Simulation summary

MgGa2 (I4/mmm, No. 139), substitutional aluminum impurity at the magnesium site (Al_Mg), substitution level 1/9 by DFT-r2SCAN (remark: doubtful) -> density of states within about 0.4 eV of the Fermi level 0.367 states/eV per atom
NiAu7 (Fm-3m, No. 225) by r²SCAN-L (remark: doubtful) -> density of states within about 0.4 eV of the Fermi level 0.490 states/eV per atom
A15 V3Al, substitutional indium impurity at the aluminum site (In_Al), 12.5% In-doped by HSE03+SOC -> density of states within about 0.4 eV of the Fermi level 1.074 states/eV per atom
Ta2Nb2Mn (I4/mmm, No. 139) by DFT-HSE06 -> density of states within about 0.4 eV of the Fermi level 0.706 states/eV per atom
Sc2PdCu (Fm-3m), neutral Pd vacancy, 32-atom cell by DFT-r2SCAN -> density of states within about 0.4 eV of the Fermi level 0.703 states/eV per atom
HfTi5Nb2N8 (I4/mmm, No. 139), substitutional molybdenum impurity at the titanium site (Mo_Ti) (site 1 of 2), substitution level 1/10 by DFT-r2SCAN -> density of states within about 0.4 eV of the Fermi level 0.423 states/eV per atom
PdBiTe (P213) by optB88-vdW -> density of states within about 0.4 eV of the Fermi level 0.451 states/eV per atom
HfZr3SeTe7 (Pm, No. 6), neutral tellurium monovacancy (V_Te) (site 4 of 7), 24-site supercell by r²SCAN+SOC -> density of states within about 0.4 eV of the Fermi level 0.407 states/eV per atom
MgCu2Zn10 (P-1, No. 2), substitutional gold impurity at the copper site (Au_Cu) (site 2 of 2), substitution level 1/4 by DFT-HSE06 -> density of states within about 0.4 eV of the Fermi level 0.235 states/eV per atom
Ir3Rh2Cu2 (Imm2, No. 44) by DFT (LDA) -> density of states within about 0.4 eV of the Fermi level 1.097 states/eV per atom
Co4Cu7Al (Cm, No. 8) by DFT-PBEsol -> density of states within about 0.4 eV of the Fermi level 0.833 states/eV per atom, spin polarisation near the Fermi level -51.88 %, largest spin moment on one atom 1.397 μB
SrCo2GeN (Cmcm, No. 63), neutral cobalt monovacancy (V_Co), 30-site supercell by DFT-r2SCAN (remark: doubtful: the cells may be in different spin or electronic states, so their differences needn't come from the stated change) -> density of states within about 0.4 eV of the Fermi level 0.474 states/eV per atom, spin polarisation near the Fermi level 3.03 %, net spin moment of the cell 1.835 μB, largest spin moment on one atom 1.293 μB
NiSiP2 (P-4m2, No. 115), neutral silicon-on-phosphorus antisite defect (Si_P), 32-site supercell by r²SCAN+rVV10 -> density of states within about 0.4 eV of the Fermi level 0.381 states/eV per atom
Pt2AuTe3 (P-3m1) by DFT-r2SCAN -> density of states within about 0.4 eV of the Fermi level 0.379 states/eV per atom
In5AlN3As3 (Cm, No. 8), substitutional selenium impurity at the arsenic site (Se_As) (site 2 of 3), substitution level 1/9 by DFT-PBEsol -> density of states within about 0.4 eV of the Fermi level 0.102 states/eV per atom
Ti7Cu3Al4 (P4mm), Nb substituting for Ti (site 3 of 7), 14.3% Nb by DFT (LDA) -> density of states within about 0.4 eV of the Fermi level 0.866 states/eV per atom
CaFePN (P4/nmm, No. 129), substitutional cadmium impurity at the calcium site (Cd_Ca), substitution level 1/8 by DFT-r2SCAN -> density of states within about 0.4 eV of the Fermi level 0.343 states/eV per atom
NpAs2 (P4/nmm, No. 129) by PBEsol+SOC -> density of states within about 0.4 eV of the Fermi level 1.506 states/eV per atom, largest spin moment on one atom 2.459 μB, largest orbital moment on one atom, in size 2.899 μB [experiment: ordered moment = 1.45 μB (single crystal, for Np, ferromagnetic phase below 18 K, moments along c, neutron diffraction)]
C14 TaCo2 (P63/mmc, No. 194) by r²SCAN+rVV10 -> density of states within about 0.4 eV of the Fermi level 1.236 states/eV per atom, spin polarisation near the Fermi level -15.77 %, largest spin moment on one atom 1.665 μB
GeSiC3 (Cm), neutral Ge vacancy (site 2 of 2), 50-atom cell by DFT-HSE06 -> density of states within about 0.4 eV of the Fermi level 0.084 states/eV per atom
YCo2Ga2 (I4/mmm, No. 139), substitutional tantalum impurity at the yttrium site (Ta_Y), substitution level 1/5 by DFT-HSE06 -> density of states within about 0.4 eV of the Fermi level 0.358 states/eV per atom
Y2Au3Zn4Al (C222, No. 21) by DFT-HSE06 -> density of states within about 0.4 eV of the Fermi level 0.391 states/eV per atom
MnPt4Fe2Co3 (P2/m, No. 10) by DFT (LDA) -> density of states within about 0.4 eV of the Fermi level 1.344 states/eV per atom, spin polarisation near the Fermi level -28.56 %, largest spin moment on one atom 3.048 μB
Zr5Zn (P4/mmm), In substituting for Zn, 25% In by DFT-r2SCAN -> density of states within about 0.4 eV of the Fermi level 1.117 states/eV per atom